crystal	space group	theory	remark	energy of mixing from In3GaSe2S2 and Al3GaSe2S2 in the Cm structure [meV/atom]
ordered Al0.5In0.25Ga0.25Se0.5S0.5	Cm	PET-MAD-S 1.6+D3(BJ) (machine-learned potential)	doubtful: the cell and its end members may not have kept one structure	0.512